First-principles data

non-crystalline SiO2 with 4.1 surface OH groups per square nanometer, reaction O-H* + Si3H8 → O-SiH(SiH3)2* + H2, at a gas pressure of 10 Pa, in a 1.45 nm² simulation cell / transition-state theory on HSE06-D3(BJ)//r2SCAN+rVV10 (remark: not checked against measurements; one patch of a glass that a learned potential made; the slab has a lower form) / base-10 logarithm of the product desorption rate constant in s⁻¹ at 250 °C: 12.3